Simulation summary

compound, symmetry, case, functional, remark, result
Si dangling bond (backed by two O and one Si) with added Br near the interface of SiO2 on Si0.75Ge0.25(110) strained to Si, -, 1.4 Å into the a-SiO₂ from interface 1, HISS, "one site in one model; the site was built around H, so may be tight; a lower structure may be missing; not checked against measurements", "passivation reaction energy (negative if exothermic) exchanging atoms with Br2 molecules (Fermi level at mid-gap of Si0.75Ge0.25) -2.16 eV; passivation reaction energy (negative if exothermic) from HBr, releasing 1/2 H2 (Fermi level at mid-gap of Si0.75Ge0.25) -1.60 eV"
reaction MoCp(CO)2(NO)* + O* → Mo(cyclo[CCHCHCHCH])(CO)2(NO)* + OH* on Mo(321) precovered with 10.8 O per nm², -, slab cell with a surface area of 1.67 nm², r2SCAN+rVV10//rev-vdW-DF2, the same calculation in rev-vdW-DF2 missed its lab check on clean surfaces' barriers; the clean surface's cell may differ in width, "energy of the transition state less that on the clean surface, both relative to the gas 4.95 eV"
amorphous In-Ga-Zn-O (In:Ga:Zn = 2:3:1), -, "In atom (with a share of the trapped electrons; neighbours O at 2.11, 2.17 and 2.20 Å; nearest metal In at 2.98 Å; 2.42 Å from the defect) at interstitial H (charge -1; as a hydroxyl; nearest metals Zn at 2.2 Å, In at 2.4 Å, In at 2.6 Å, In at 2.8 Å and Ga at 3.3 Å)", r2SCAN ΔSCF, "not checked against measurements; a learned potential made the glass; metals trap two of the electrons, and in HSE06 such forms are almost never as stable as charge +1; without the cell's charged background, about 0.2 eV higher per unit of positive charge", core-level In 3d binding-energy shift (relative to its element's mean in the defect-free film) -0.26 eV
4H-SiC, P6₃mc, "B on the Si site neighboring Cl on the C site, 4H polytype, charge 0, on the C site with 4 Si at 1.88 to 1.90 Å and the Si site with 4 C at 1.88 to 1.89 Å, atom: Si with 3 C at 1.85 Å and 3 Si at 2.48 to 2.49 Å, 2.6 Å from the defect", r2SCAN ΔSCF, such values missed their lab check; the frozen core may make Si's shifts 10 to 20% too large, core-level Si 2p binding-energy shift (relative to the same site in the perfect crystal) -1.20 eV; core-level Si 2p binding-energy shift (relative to the mean over Si's sites in the perfect crystal) -1.22 eV; initial-state part of the Si 2p shift (relative to the same site in the perfect crystal) -0.70 eV; final-state (screening) part of the Si 2p shift (relative to the same site in the perfect crystal) -0.50 eV
"O interstitial (O_i) near the interface, m-HfO₂(001) on a-SiO₂", -, "2.1 Å into the monoclinic HfO2 from interface 1, bonded to 1 O at charge +2, bonded to 1 Hf + 2 Si at charge -2", HISS, one site in one model; includes a wider rearrangement of the stack; the defect moves or rebonds away from this site; not converged with the cell's size; its depth differs with its charge; the same calculation in HSE06 missed its lab check, effective correlation energy U (charge +1) -1.31 eV; effective correlation energy U (charge 0) 1.57 eV
Ti-alloyed polar Pca2₁ HfO₂ with Ti on 12.5% of cation sites, -, "biaxially strained (-2%) (001) film, single Hf₂₈Ti₄O₆₄ SQS, coherent polarization reversal, O-crossing path through Pbcm (cation planes traversed)", DFT-r2SCAN, not checked against measurements, "switching barrier 129.3 meV per formula unit; energy of the reversed state relative to the start, with the dopants left in place -0.1 meV per formula unit; spontaneous polarization (half the charge switched along c) 67.6 μC/cm²"
Si, Fd-3m, "interstitial Mn at the 90° Shockley partial, Burgers vector 1/6⟨112⟩, line along ⟨110⟩, glide plane (111), core structure: glide set, with the single-period reconstruction, one defect per 15.4 Å of line", HSE06 on r2SCAN geometries, "the same calculation in r2SCAN missed its lab check; the clean core has a lower form, which was corrected for", "binding energy to the dislocation (positive if they attract, Fermi level 0.1 eV above the valence band) 0.20 eV; binding energy to the dislocation (positive if they attract, Fermi level 0.98 eV above the valence band) 0.72 eV"
c-BAs, -, "Si on the B site neighboring a B vacancy defect, charge -2, atom: As with 2 B at 2.08 Å and 1 Si at 2.26 Å, 1.8 Å from the defect", r2SCAN ΔSCF, such values missed their lab check; one k-point can split like atoms by about 0.3 eV, core-level As 3d binding-energy shift (relative to the perfect crystal) -1.79 eV; initial-state part of the As 3d shift (relative to the perfect crystal) -1.71 eV; final-state (screening) part of the As 3d shift (relative to the perfect crystal) -0.08 eV
"hydroxylated monoclinic ZrO2(-111), with 4.5 bridging OH per nm²", -, "intact adsorbed benzaldehyde, coverage 0.75 per nm²", r2SCAN on r2SCAN+rVV10 geometries, a bond of the surface opens, shift of the vacuum level by the adsorbate (relative to the adsorbate-free surface) -0.13 eV
hexagonal tantalum aluminum carbide (Ta₂AlC), P6₃/mmc, "N bound to the Al vacancy, N neighboring 3 Al and 2 Ta, vacancy creation included, reference states: N₂(g) for added N, elemental aluminum for removed Al", DFT-r2SCAN, not checked against measurements; a site further from the vacancy may bind it more, solution energy (without zero-point energy) 1.43 eV; solution energy (with zero-point energy) 1.46 eV
hafnium zirconium oxide (HfZrO₄), Pc, "Al on the Zr site neighboring an O vacancy defect, polar orthorhombic phase, Hf and Zr in alternate (001) planes, charge 0, spin 1/2, on the O site with 2 Hf and 2 Zr at a mean 2.19 Å, about C1 symmetry, nucleus: Zr with 6 O at 2.04 to 2.24 Å, with the most spin", PBEsol on HSE06 geometries, not checked against measurements, quadrupole coupling eQVzz/h of ⁹¹Zr -45.6 MHz
zinc-blende InP, -, "Cu on the In site, N↑ − N↓ equivalent to 1 μB at q = -1 and 0 μB at q = -2", DFT-HSE06, "from an extrapolated curve; such barriers missed their lab check, and real ones can be far lower", classical capture barrier from the configuration-coordinate curves (hole capture at charge -2) 0.67 eV